Computed values

| Formula | Space group | System | Functional | Result |
|---|---|---|---|---|
| tetragonal Hf2Ni9As | P4/mmm | Nb_Hf defect, substitution level 1/8 | r²SCAN | near-Fermi-level density of states (DOS, window half-width ≈ 0.4 eV) 0.448 states/eV per atom |
| tetragonal V3W5 | P4/mmm | (110) slab, film thickness 8.7 Å | HSE | workfunction 4.89 eV |